First-principles data

At the DFT-HSE06 level, an iron substitutional on zirconium in monoclinic ZrO₂ (charge -2, spin 2, about C1 symmetry, nucleus: O with 3 Zr at 2.10 to 2.18 Å, 2.47 Å from the atom with the most spin) shows a smallest-magnitude principal value of the ¹⁷O hyperfine tensor of -3.26 MHz, a ¹⁷O principal hyperfine coupling constant (middle by magnitude) of -3.58 MHz, a ¹⁷O HFC principal value A_ii (greatest in magnitude) of -7.31 MHz and a core spin-polarisation contribution to A_iso(¹⁷O) of 0.61 MHz.